compound & case & theory & remark & result \\
\hline
amorphous InGaZnO4 of low density (5.53 g/cm³) & O atom (bonded to 3 In and 1 Zn at 2.01 to 2.32 Å), defect-free, quenched sample 5 & HSE06 on r2SCAN geometries & such values missed their lab check; a learned potential made the glass & ¹⁷O quadrupole coupling constant (C_Q) -2.53 MHz \\
indium gallium oxide (amorphous, 1 In per 1 Ga) & O atom (bonded to 4 In and 1 Ga; 3.11 Å from the defect) at an O vacancy holding one H (charge -1; as H on metal; the missing O was bonded to 4 In; nearest metals In at 2.1 Å, In at 2.3 Å, In at 2.3 Å, In at 2.6 Å and Ga at 3.1 Å) & LAK on r2SCAN geometries & such values missed their lab check; a learned potential made the glass; it may ionize in a larger cell; metals trap two of the electrons, and in HSE06 such forms are almost never as stable as charge +1; the sign means little, as η is near 1 & ¹⁷O quadrupole coupling constant (C_Q) 1.64 MHz \\
a-In–Ga–Zn–O with cation ratio In:Ga:Zn = 1:3:2 & O atom (neighbours Ga at 1.85 Å (which has 4 O), Zn at 2.05 Å (5 O), In at 2.19 Å (4 O), In at 2.39 Å (6 O); 2.62 Å from the defect) at interstitial H (charge -1; as H on metal; nearest metals In at 1.8 Å, Zn at 2.0 Å, In at 2.8 Å, Ga at 2.9 Å and Zn at 3.2 Å) & LAK on r2SCAN geometries & such values missed their lab check; a learned potential made the glass; usually not the lowest form at this charge & ¹⁷O quadrupole coupling constant (C_Q) -2.84 MHz; electric field gradient asymmetry parameter 0.34 \\
a-In–Ga–Zn–O with cation ratio In:Ga:Zn = 10:1:1 & O atom (bonded to 3 In; 3.56 Å from the defect) at an O vacancy holding one H (charge -1; as H on metal; the missing O was bonded to 3 In and 1 Zn; nearest metals In at 1.7 Å, In at 2.0 Å, In at 2.3 Å, In at 3.5 Å and In at 3.9 Å) & DFT-r2SCAN & such values missed their lab check; a learned potential made the glass; it may ionize in a larger cell; metals trap two of the electrons, and in HSE06 such forms are almost never as stable as charge +1 & ¹⁷O quadrupole coupling constant (C_Q) -5.07 MHz; electric field gradient asymmetry parameter 0.78 \\
amorphous In-Zn oxide (In:Zn = 1:3) & O atom (bonded to 1 In and 3 Zn; 2.92 Å from the defect) at an O vacancy holding two H (charge +2; as one H on metal and a hydroxyl; the missing O was bonded to 3 In and 1 Zn; nearest metals Zn at 2.1 Å, In at 2.1 Å, In at 2.2 Å, In at 2.7 Å and Zn at 2.8 Å) & DFT-r2SCAN & such values missed their lab check; a learned potential made the glass & ¹⁷O quadrupole coupling constant (C_Q) 2.58 MHz; electric field gradient asymmetry parameter 0.58 \\
a-In–Ga–Zn–O with cation ratio In:Ga:Zn = 5:1:6 & O atom (bonded to 1 In, 1 Ga and 1 Zn; 2.92 Å from the defect) at an O vacancy holding one H (charge +1; as H on metal; the missing O was bonded to 2 In and 2 Zn; nearest metals Zn at 2.2 Å, In at 2.2 Å, Zn at 2.6 Å, Zn at 2.6 Å and In at 2.7 Å) & DFT-r2SCAN & such values missed their lab check; a learned potential made the glass & ¹⁷O quadrupole coupling constant (C_Q) 5.04 MHz; electric field gradient asymmetry parameter 0.71 \\
a-In–Ga–Zn–O with cation ratio In:Ga:Zn = 1:1:2 & O atom (bonded to 1 In and 2 Zn at 1.83 to 2.04 Å), defect-free, quenched sample 4 & HSE06 on r2SCAN geometries & such values missed their lab check; a learned potential made the glass & ¹⁷O quadrupole coupling constant (C_Q) 3.04 MHz \\
amorphous In-Ga-Zn oxide (In:Ga:Zn = 2:1:1) & O atom (bonded to 3 In and 1 Zn at 2.10 to 2.15 Å), defect-free, quenched sample 7 & LAK on r2SCAN geometries & such values missed their lab check; a learned potential made the glass; the sign means little, as η is near 1 & ¹⁷O quadrupole coupling constant (C_Q) 2.45 MHz \\
gallium zinc oxide (amorphous, 1 Ga per 2 Zn) & O atom (bonded to 3 Zn; to 4 Zn without the defect; 2.41 Å from the defect) at an O vacancy holding one H (charge +1; as H on metal; the missing O was bonded to 2 Ga and 1 Zn; nearest metals Ga at 1.7 Å, Zn at 2.9 Å, Ga at 3.0 Å, Zn at 3.4 Å and Zn at 3.4 Å) & LAK on r2SCAN geometries & such values missed their lab check; a learned potential made the glass & ¹⁷O quadrupole coupling constant (C_Q) 3.11 MHz \\
a-In–Ga–Zn–O with cation ratio In:Ga:Zn = 4:2:3 & O atom (bonded to 1 In and 3 Zn at 1.94 to 2.20 Å), defect-free, quenched sample 1 & r2SCAN with semicore states & such values missed their lab check; a learned potential made the glass & ¹⁷O quadrupole coupling constant (C_Q) -2.22 MHz \\
indium zinc oxide (amorphous, 1 In per 1 Zn) & O atom (bonded to 1 In and 3 Zn at 1.90 to 2.18 Å), defect-free, quenched sample 2 & DFT-r2SCAN & such values missed their lab check; a learned potential made the glass & ¹⁷O quadrupole coupling constant (C_Q) 1.34 MHz; electric field gradient asymmetry parameter 0.43 \\
a-In–Ga–Zn–O with cation ratio In:Ga:Zn = 2:2:1 & O atom (bonded to 3 In and 1 Ga; 3.60 Å from the defect) at interstitial H (charge -1; as a hydroxyl; nearest metals Zn at 2.4 Å, In at 2.7 Å, In at 2.8 Å, Ga at 2.9 Å and In at 3.1 Å) & HSE06 on r2SCAN geometries & such values missed their lab check; a learned potential made the glass; metals trap two of the electrons, and in HSE06 such forms are almost never as stable as charge +1 & ¹⁷O quadrupole coupling constant (C_Q) -2.92 MHz \\
a-In–Ga–Zn–O with cation ratio In:Ga:Zn = 3:1:2 & O atom (bonded to 3 In and 1 Zn; 2.54 Å from the defect) at interstitial H (charge -1; as H on metal; nearest metals Ga at 1.8 Å, In at 1.8 Å, Zn at 2.9 Å, In at 3.0 Å and In at 3.3 Å) & HSE06 on r2SCAN geometries & such values missed their lab check; a learned potential made the glass; usually not the lowest form at this charge & ¹⁷O quadrupole coupling constant (C_Q) 2.35 MHz \\
indium zinc oxide (amorphous, 5 In per 1 Zn) & O atom (bonded to 1 In and 2 Zn at 1.93 to 2.07 Å), defect-free, quenched sample 2 & r2SCAN with semicore states & such values missed their lab check; a learned potential made the glass & ¹⁷O quadrupole coupling constant (C_Q) 3.46 MHz \\
amorphous In-Ga-Zn oxide (In:Ga:Zn = 2:3:1) & O atom (bonded to 1 In and 2 Ga; 3.18 Å from the defect) at an O vacancy (charge +2; the missing O was bonded to 2 In, 1 Ga and 1 Zn; nearest metals Ga at 1.7 Å, Zn at 2.1 Å, In at 2.4 Å, In at 2.5 Å and In at 3.5 Å) & LAK on r2SCAN geometries & such values missed their lab check; a learned potential made the glass; includes a lasting rearrangement of the glass & ¹⁷O quadrupole coupling constant (C_Q) 3.88 MHz \\
indium gallium oxide (amorphous, 3 In per 1 Ga) & O atom (bonded to 4 In at 2.13 to 2.19 Å), defect-free, quenched sample 3 & LAK on r2SCAN geometries & such values missed their lab check; a learned potential made the glass & ¹⁷O quadrupole coupling constant (C_Q) -1.36 MHz \\
indium zinc oxide (amorphous, 1 In per 2 Zn) & O atom (bonded to 1 In and 3 Zn at 1.94 to 2.10 Å), defect-free, quenched sample 2 & r2SCAN with semicore states & such values missed their lab check; a learned potential made the glass & ¹⁷O quadrupole coupling constant (C_Q) 2.14 MHz \\
non-crystalline In₂O₃ & O atom (bonded to 3 In at 2.08 to 2.22 Å), defect-free, quenched sample 3 & HSE06 on r2SCAN geometries & such values missed their lab check; a learned potential made the glass & ¹⁷O quadrupole coupling constant (C_Q) 5.66 MHz \\
a-In–Ga–Zn–O with cation ratio In:Ga:Zn = 2:1:2 & O atom (bonded to 1 In, 1 Ga and 1 Zn; 2.99 Å from the defect) at interstitial H (charge +1; as a hydroxyl; nearest metals Ga at 2.3 Å, Zn at 2.4 Å, Ga at 2.5 Å, Ga at 2.9 Å and In at 3.3 Å) & HSE06 on r2SCAN geometries & such values missed their lab check; a learned potential made the glass; includes a lasting rearrangement of the glass; the sign means little, as η is near 1 & ¹⁷O quadrupole coupling constant (C_Q) -3.27 MHz \\
indium zinc oxide (amorphous, 1 In per 5 Zn) & O atom (neighbours Zn at 1.93 Å (which has 4 O), Zn at 1.95 Å (3 O), In at 2.01 Å (5 O); 2.89 Å from the defect) at an O vacancy holding one H (charge +1; as H on metal; the missing O was bonded to 4 Zn; nearest metals Zn at 1.8 Å, Zn at 1.8 Å, Zn at 2.4 Å, Zn at 2.9 Å and Zn at 3.1 Å) & DFT-r2SCAN & such values missed their lab check; a learned potential made the glass; the sign means little, as η is near 1 & ¹⁷O quadrupole coupling constant (C_Q) 4.04 MHz; electric field gradient asymmetry parameter 0.95 \\